Simulation summary

When YAl3Cl12 (space group No. 151) is calculated with r2SCAN+rVV10, the electron mass (along c) is 44 m_e. We ran r2SCAN+rVV10 on C8H12N2O8Zn (space group No. 14) and found that its electron mass (at 6° from the normal to the bc plane) is 12 m_e, its electron mass (along b) is 18 m_e and its electron mass (at 6° from c) is 26 m_e. When PbInBrF2 (space group No. 11) is calculated with r2SCAN+rVV10, the electron mass (along b) is 0.73 m_e, the electron mass (along [101]) is 0.98 m_e and the electron mass (at 10° from [10−1]) is 1.3 m_e. When C6H9NO5S (space group P21) is calculated with r2SCAN+rVV10, the electron mass (along b) is 1.2 m_e, the electron mass (at 8° from a) is 22 m_e and the electron mass (at 8° from the normal to the ab plane) is 37 m_e. When AuV2O6 (space group No. 15) is calculated with r2SCAN+U, the electron mass (normal to the bc plane) is 0.53 m_e, the electron mass (along b) is 10 m_e and the electron mass (along c) is 14 m_e. We ran r2SCAN+rVV10 on C16H20Br4CdN6O8 (space group No. 2) and found that its electron mass (at 2° from b) is 0.74 m_e and its electron mass (at 6° from the normal to the bc plane) is 10 m_e. We ran r²SCAN on BaInOsO6 (space group P312) and found that its electron mass (in the ab plane) is 2.8 m_e and its electron mass (along c) is 11 m_e. We ran r²SCAN on Lu4(Te4O10)(SO4)4 (space group No. 2) and found that its electron mass (along c) is 0.51 m_e, its electron mass (at 3° from a) is 4.0 m_e and its electron mass (at 2° from the normal to the ac plane) is 15 m_e. We ran r2SCAN+U on Mn2ScO5 (space group No. 55) and found that its electron mass (along c) is 1.3 m_e and its electron mass (along b) is 4.3 m_e. When KTlCrO4 (space group No. 63) is calculated with r²SCAN, the electron mass (along a) is 0.61 m_e, the electron mass (along b) is 1.7 m_e and the electron mass (along c) is 1.8 m_e. We ran r2SCAN+rVV10 on Rb3Sm2YTe6 (space group No. 12) and found that its electron mass (along a) is 0.43 m_e, its electron mass (along b) is 0.43 m_e and its electron mass (normal to the ab plane) is 0.72 m_e. When K2Sc(CO3)(PO4) (space group No. 11) is calculated with r²SCAN, the electron mass (along b) is 5.9 m_e and the electron mass (along a) is 6.0 m_e. When ZrHSeCl (space group No. 160) is calculated with r2SCAN+rVV10, the electron mass (in the ab plane) is 1.6 m_e and the electron mass (along c) is 0.78 m_e. When ZnCr2F12 (space group No. 2) is calculated with r2SCAN+U+rVV10, the electron mass (at 13° from [111]) is 8.5 m_e, the electron mass (at 20° from b) is 11 m_e and the electron mass (at 21° from [1−1−1]) is 20 m_e. When K3LiPb2O6 (space group No. 12) is calculated with r²SCAN, the electron mass (at 4° from a) is 0.38 m_e, the electron mass (along b) is 0.40 m_e and the electron mass (at 4° from the normal to the ab plane) is 0.53 m_e. We ran r2SCAN+rVV10 on K2CuBr2Cl (space group No. 63) and found that its electron mass (along a) is 0.34 m_e, its electron mass (along b) is 0.51 m_e and its electron mass (along c) is 0.57 m_e. We ran r²SCAN on AgVAsO6 (space group No. 15) and found that its electron mass (along b) is 1.3 m_e, its electron mass (at 23° from [101]) is 1.5 m_e and its electron mass (at 14° from [10−1]) is 5.1 m_e. We ran r2SCAN+U on MgMnGe2O6 (space group C2/c) and found that its electron mass (at 6° from c) is 0.35 m_e, its electron mass (at 6° from the normal to the bc plane) is 0.38 m_e and its electron mass (along b) is 0.40 m_e. We ran r2SCAN+U on Fe2HfF8 (space group No. 121) and found that its electron mass (in the ab plane) is 4.0 m_e and its electron mass (along c) is 11 m_e. We ran r²SCAN on Rb2BeO2 (space group No. 14) and found that its electron mass (at 16° from the normal to the ab plane) is 0.40 m_e, its electron mass (along b) is 0.43 m_e and its electron mass (at 16° from a) is 0.45 m_e. When La3NiInS7 (space group No. 173) is calculated with r²SCAN, the electron mass (in the ab plane) is 9.8 m_e and the electron mass (along c) is 6.1 m_e. When LiCuPaTe3 (space group No. 63) is calculated with r2SCAN+rVV10, the electron mass (along a) is 3.2 m_e and the electron mass (along c) is 9.4 m_e. We ran r2SCAN+rVV10 on C30H36Cl4Mn2N6 (space group No. 2) and found that its electron mass (at 3° from [1−10]) is 5.9 m_e. When Sr2BiInO6 (space group P21/c) is calculated with r²SCAN, the electron mass (along b) is 0.45 m_e, the electron mass (at 3° from the normal to the ab plane) is 0.55 m_e and the electron mass (at 3° from a) is 0.64 m_e. When Ra2VBr6 (space group No. 14) is calculated with r2SCAN+U+rVV10, the electron mass (along b) is 4.5 m_e and the electron mass (at 3° from a) is 20 m_e. We ran r2SCAN+rVV10 on C6H6Au2N4Sn (space group No. 15) and found that its electron mass (along c) is 0.22 m_e, its electron mass (along b) is 2.8 m_e and its electron mass (normal to the bc plane) is 18 m_e. We ran r2SCAN+U+rVV10 on RbNiRuCl6 (space group No. 149) and found that its electron mass (in the ab plane) is 37 m_e. When CaTiSb(PO4)3 (space group No. 161) is calculated with r²SCAN, the electron mass (in the ab plane) is 23 m_e and the electron mass (along c) is 18 m_e. We ran r²SCAN on YBiO2F2 (space group No. 115) and found that its electron mass (in the ab plane) is 0.42 m_e and its electron mass (along c) is 0.53 m_e. When sodium yttrium double sulfate (space group No. 11) is calculated with r²SCAN, the electron mass (along b) is 1.1 m_e and the electron mass (along a) is 4.8 m_e. We ran r2SCAN+U+rVV10 on RbNaFeCl4 (space group No. 4) and found that its electron mass (along a) is 18 m_e and its electron mass (along b) is 24 m_e. We ran r2SCAN+rVV10 on CsTiP2S8 (space group No. 9) and found that its electron mass (at 9° from the normal to the bc plane) is 29 m_e.